{"formula": "Hf3Zr2TiC3N3", "sg": "P31m, no. 157", "xc": "PBEsol", "density of states within about 0.4 eV of the Fermi level [states/eV per atom]": 0.334, "energy of mixing from HfZrCN and HfTiCN in the P3m1 structure [meV/atom]": 13.56}
{"formula": "HfZrTi4V2Si8", "sg": "Cmmm, no. 65", "xc": "PBE", "density of states within about 0.4 eV of the Fermi level [states/eV per atom]": 0.632}
{"formula": "Ti2NbTa2C5", "sg": "C2/m, no. 12", "case": "substitutional boron on the carbon site (next to 1 Nb, 2 Ta and 3 Ti), B doping level: 10%", "xc": "PBE", "density of states within about 0.4 eV of the Fermi level [states/eV per atom]": 0.315}
{"formula": "LiCd", "sg": "P-6m2", "case": "Mg substituting for Cd, 1 in 18", "xc": "RPBE", "density of states within about 0.4 eV of the Fermi level [states/eV per atom]": 0.387}
{"formula": "Ta3WN4", "sg": "P-6m2, no. 187", "case": "substitutional oxygen on the nitrogen site (next to 3 Ta and 3 W), O doping level: 6.25%", "xc": "PBE", "density of states within about 0.4 eV of the Fermi level [states/eV per atom]": 0.263}
{"formula": "HfZr2CN2", "sg": "P3m1, no. 156", "xc": "r²SCAN+rVV10", "density of states within about 0.4 eV of the Fermi level [states/eV per atom]": 0.272}
{"formula": "B2CTe", "sg": "R3m, no. 160", "case": "substitutional selenium on the tellurium site, substitution level 1/7", "xc": "PBE", "density of states within about 0.4 eV of the Fermi level [states/eV per atom]": 0.205}
{"formula": "tungsten mononitride", "sg": "P3m1, no. 156", "case": "neutral nitrogen vacancy, 36-site supercell", "xc": "r²SCAN+D3(BJ)", "density of states within about 0.4 eV of the Fermi level [states/eV per atom]": 0.624}
{"formula": "C38-type manganese aluminum germanide", "xc": "LDA", "density of states within about 0.4 eV of the Fermi level [states/eV per atom]": 0.570, "spin polarisation near the Fermi level [%]": -41.35, "largest spin moment on one atom [μB]": 1.675, "measured": "ordered moment 1.7 μB (Cu2Sb type, for Mn, M(I) site)"}
{"formula": "WZrS3Se", "sg": "P3m1", "case": "neutral Zr-on-W antisite, 24-atom cell", "xc": "r²SCAN+D3(BJ)", "remark": "doubtful: the average over energy may be far from the value at the Fermi level itself, and can even change the other way", "density of states within about 0.4 eV of the Fermi level [states/eV per atom]": 0.382}
{"formula": "WMoC", "sg": "P21/c", "xc": "PBE", "density of states within about 0.4 eV of the Fermi level [states/eV per atom]": 0.516}
{"formula": "SnGe7", "sg": "Amm2", "case": "neutral Sn vacancy, 32-atom cell", "xc": "PBE", "density of states within about 0.4 eV of the Fermi level [states/eV per atom]": 0.214}
{"formula": "tantalum", "sg": "Im-3m, no. 229", "case": "substitutional zirconium dopant, substitution level 1/32", "xc": "PBE", "density of states within about 0.4 eV of the Fermi level [states/eV per atom]": 1.270}
{"formula": "Nb2AlC MAX phase", "sg": "P6_3/mmc, no. 194", "xc": "PBEsol", "density of states within about 0.4 eV of the Fermi level [states/eV per atom]": 0.357}
{"formula": "CoCuAl4", "sg": "P4/mmm, no. 123", "xc": "PBEsol", "density of states within about 0.4 eV of the Fermi level [states/eV per atom]": 0.462}
{"formula": "WVSe4", "sg": "P-6m2, no. 187", "case": "neutral vanadium antisite on the tungsten site, 24-site supercell", "xc": "r²SCAN", "density of states within about 0.4 eV of the Fermi level [states/eV per atom]": 0.274, "spin polarisation near the Fermi level [%]": -25.08, "net spin moment of the cell [μB]": 4.502, "largest spin moment on one atom [μB]": 1.105}
{"formula": "C15 LuFe2", "sg": "Fd-3m", "case": "Mn substituting for Fe, 1 in 16", "xc": "PBE", "density of states within about 0.4 eV of the Fermi level [states/eV per atom]": 0.970, "spin polarisation near the Fermi level [%]": -5.93, "net spin moment of the cell [μB]": 22.98, "largest spin moment on one atom [μB]": 1.834}
{"formula": "Ti3NbAl2C2", "sg": "P3m1", "case": "neutral Ti vacancy (site 2 of 3), 32-atom cell", "xc": "PBE", "remark": "doubtful", "density of states within about 0.4 eV of the Fermi level [states/eV per atom]": 0.549}
{"formula": "Cu3Au-type AuAg3", "case": "substitutional gallium on the gold site, substitution level 1/8", "xc": "r²SCAN", "density of states within about 0.4 eV of the Fermi level [states/eV per atom]": 0.264}
{"formula": "Ni4As3Se5", "sg": "R3, no. 146", "case": "substitutional palladium on the nickel site (next to 3 As and 3 Se), substitution level 1/8", "xc": "PBE", "density of states within about 0.4 eV of the Fermi level [states/eV per atom]": 0.533}
{"formula": "YAu4Ag", "sg": "F-43m", "case": "Cd substituting for Au, 1 in 16", "xc": "SCAN", "density of states within about 0.4 eV of the Fermi level [states/eV per atom]": 0.448}
{"formula": "TiAlGa2O6", "sg": "R3, no. 146", "xc": "RPBE", "remark": "doubtful", "density of states within about 0.4 eV of the Fermi level [states/eV per atom]": 0.317, "spin polarisation near the Fermi level [%]": 96.13}
{"formula": "GeC2Si5", "sg": "Amm2", "xc": "PBE", "density of states within about 0.4 eV of the Fermi level [states/eV per atom]": 0.171}
{"formula": "CsNaF3", "sg": "Pm-3m, no. 221", "xc": "SCAN", "remark": "doubtful", "density of states within about 0.4 eV of the Fermi level [states/eV per atom]": 1.120}